First-principles data

Crystal  Symmetry  Theory  Atomic volume [Å^3/atom]
tetragonal Au-Be compound Au2Be  I4/mmm, #139  PBE  14.6
monoclinic Si2As2S  Cc, #9  r²SCAN+rVV10  21.8
tetragonal praseodymium iron silicide (PrFeSi)  P4/nmm, #129  PBEsol  18.7
Ba3Pd8  P-4m2  r2SCAN  22.3